First-principles data

hexagonal MoB₂S₄ (P6̄) by r2SCAN+rVV10 → crystallographic density Dx 3.61 g cm⁻³, decomposition energy (negative if stable) 30 meV per atom, cohesive energy 5.09 eV atom⁻¹
tetragonal Hf₄Ni₁₅Sn (P4/mmm) by DFT (r2SCAN) → crystallographic density Dx 11.31 g cm⁻³, decomposition energy (negative if stable) 15 meV per atom, cohesive energy 5.34 eV atom⁻¹, electronic DOS g(EF) 0.09 per eV per atom
rhombohedral SrLa₁₂Sn₂TcO₂₄ (R3) by DFT (r2SCAN) → crystallographic density Dx 5.91 g cm⁻³, decomposition energy (negative if stable) 65 meV per atom, cohesive energy 6.49 eV atom⁻¹
hexagonal Ca₃C₂₄F₂ (P6/mmm) by r2SCAN+rVV10 → crystallographic density Dx 2.40 g cm⁻³, decomposition energy (negative if stable) 89 meV per atom, cohesive energy 7.08 eV atom⁻¹, electronic DOS g(EF) 0.21 per eV per atom
orthorhombic Cu₂₄Al₇Sn (Imm2) by DFT (r2SCAN) → crystallographic density Dx 7.73 g cm⁻³, decomposition energy (negative if stable) 13 meV per atom, cohesive energy 3.97 eV atom⁻¹, electronic DOS g(EF) 0.30 per eV per atom
rhombohedral LiAgCl₂ (R3̄m) by DFT (r2SCAN) → crystallographic density Dx 4.01 g cm⁻³, decomposition energy (negative if stable) 20 meV per atom, cohesive energy 3.08 eV atom⁻¹
Lu3Hf2N4 (P-3m1) by DFT (r2SCAN) → crystallographic density Dx 12.39 g cm⁻³, decomposition energy (negative if stable) 30 meV per atom, cohesive energy 6.81 eV atom⁻¹, electronic DOS g(EF) 0.25 per eV per atom
monoclinic MgAlBO₄ (P2₁) by DFT (r2SCAN) → crystallographic density Dx 3.48 g cm⁻³, cohesive energy 6.26 eV atom⁻¹; vs experimental value: MgAlBO4 (sinhalite, Pnma): density = 3.42 g/cm³
HgSbP (P3m1) by r2SCAN+rVV10 → crystallographic density Dx 8.15 g cm⁻³, decomposition energy (negative if stable) 124 meV per atom, cohesive energy 2.23 eV atom⁻¹, electronic DOS g(EF) 0.27 per eV per atom
orthorhombic CaIr₂B₂ (Fddd) by r2SCAN+rVV10 → crystallographic density Dx 10.19 g cm⁻³, decomposition energy (negative if stable) -90 meV per atom, cohesive energy 6.75 eV atom⁻¹, electronic DOS g(EF) 0.14 per eV per atom
orthorhombic ZnGeO₃ (Pnma) by DFT (r2SCAN) → crystallographic density Dx 6.67 g cm⁻³, decomposition energy (negative if stable) 100 meV per atom, cohesive energy 4.45 eV atom⁻¹
monoclinic Ca₂MgSc₂HfO₈ (P2₁/c) by DFT (r2SCAN) → crystallographic density Dx 5.10 g cm⁻³, decomposition energy (negative if stable) 32 meV per atom, cohesive energy 6.62 eV atom⁻¹
CsBa6ScRu4O18 (P3m1) by r2SCAN+rVV10 → crystallographic density Dx 6.15 g cm⁻³, cohesive energy 5.58 eV atom⁻¹
Lu4GeC2 (R-3m) by r2SCAN+D4 → crystallographic density Dx 9.74 g cm⁻³, decomposition energy (negative if stable) 69 meV per atom, electronic DOS g(EF) 0.26 per eV per atom
monoclinic ordered K₀.₅Na₀.₅GaTe₂ (C2/c) by r2SCAN+rVV10 → crystallographic density Dx 4.50 g cm⁻³, decomposition energy (negative if stable) 23 meV per atom, cohesive energy 3.02 eV atom⁻¹
orthorhombic TiPt₂Cd (Pmmn) by DFT (r2SCAN) → crystallographic density Dx 14.23 g cm⁻³, decomposition energy (negative if stable) 61 meV per atom, cohesive energy 5.00 eV atom⁻¹, electronic DOS g(EF) 0.42 per eV per atom
trigonal Pt₄AgAu (P3m1) by DFT (r2SCAN) → crystallographic density Dx 18.92 g cm⁻³, decomposition energy (negative if stable) 28 meV per atom, cohesive energy 4.84 eV atom⁻¹, electronic DOS g(EF) 1.03 per eV per atom
rhombohedral MgSbTe₃ (R3m) by DFT (r2SCAN) → crystallographic density Dx 5.78 g cm⁻³, cohesive energy 2.56 eV atom⁻¹, electronic DOS g(EF) 0.715 per eV per atom
orthorhombic La₄GaTe₃ (Cmmm) by r2SCAN+rVV10 → crystallographic density Dx 6.27 g cm⁻³, decomposition energy (negative if stable) 17 meV per atom, cohesive energy 5.00 eV atom⁻¹, electronic DOS g(EF) 0.50 per eV per atom
Co18Ni14IrCu8Au2 (R-3m) by DFT (r2SCAN) → crystallographic density Dx 10.24 g cm⁻³, decomposition energy (negative if stable) 64 meV per atom, cohesive energy 4.50 eV atom⁻¹, electronic DOS g(EF) 0.70 per eV per atom
tetragonal CsRhCuAs₂ (I4̄m2) by DFT (r2SCAN) → crystallographic density Dx 6.12 g cm⁻³, decomposition energy (negative if stable) 102 meV per atom, cohesive energy 3.57 eV atom⁻¹, electronic DOS g(EF) 0.55 per eV per atom
monoclinic ordered Cs₀.₅Rb₀.₅Hf₂Zr₂N₅ (Pm) by DFT (r2SCAN) → crystallographic density Dx 8.69 g cm⁻³, decomposition energy (negative if stable) 24 meV per atom, cohesive energy 6.55 eV atom⁻¹, electronic DOS g(EF) 0.04 per eV per atom
hexagonal YGa₃ (P6₃/mmc) by DFT (r2SCAN) → crystallographic density Dx 6.44 g cm⁻³, decomposition energy (negative if stable) 8 meV per atom, electronic DOS g(EF) 0.25 per eV per atom
cubic Ce₁₅BiO₃₂ (Im3̄m) by DFT (r2SCAN) → crystallographic density Dx 7.28 g cm⁻³, decomposition energy (negative if stable) 20 meV per atom, cohesive energy 6.72 eV atom⁻¹
LiIn2SbTe2 (I-4m2) by r2SCAN+rVV10 → crystallographic density Dx 5.11 g cm⁻³, decomposition energy (negative if stable) 8 meV per atom, cohesive energy 3.01 eV atom⁻¹
stannite Cu2ZnSiS4 (I-42m) by DFT (r2SCAN) → crystallographic density Dx 4.05 g cm⁻³, decomposition energy (negative if stable) -12 meV per atom, cohesive energy 3.89 eV atom⁻¹; vs experimental value: Cu2ZnSiS4 (α, orthorhombic): density = 3.964 g/cm³ (X-ray density)
Ni6AsSe2 (P-62m) by DFT (PBEsol) → crystallographic density Dx 8.68 g cm⁻³, decomposition energy (negative if stable) 140 meV per atom, electronic DOS g(EF) 0.82 per eV per atom
RbCaAs (P4/nmm) by r2SCAN+rVV10 → crystallographic density Dx 3.23 g cm⁻³, decomposition energy (negative if stable) -90 meV per atom, cohesive energy 3.08 eV atom⁻¹
monoclinic NbTeSeI₂ (C2/m) by r2SCAN+D4 → crystallographic density Dx 5.68 g cm⁻³
triclinic Li₃SiSe₄ (P1̄) by r2SCAN+rVV10 → crystallographic density Dx 3.31 g cm⁻³, decomposition energy (negative if stable) 50 meV per atom, cohesive energy 3.54 eV atom⁻¹
Fe5Co9NiSi5 (Imm2) by DFT (r2SCAN) → crystallographic density Dx 7.62 g cm⁻³, decomposition energy (negative if stable) 27 meV per atom, cohesive energy 5.08 eV atom⁻¹, electronic DOS g(EF) 0.48 per eV per atom
orthorhombic ordered W₀.₅Mo₀.₅Te₂ (Pmn2₁) by r2SCAN+rVV10 → crystallographic density Dx 8.35 g cm⁻³, decomposition energy (negative if stable) 7 meV per atom, cohesive energy 4.27 eV atom⁻¹, electronic DOS g(EF) 0.17 per eV per atom